| crystal | symmetry | system | functional | elastic Debye temperature [K] |
|---|---|---|---|---|
| AlGaPSb | Pmm2 | lattice parameters set to GaAlAsSb values | GGA-PBEsol | 332.3 |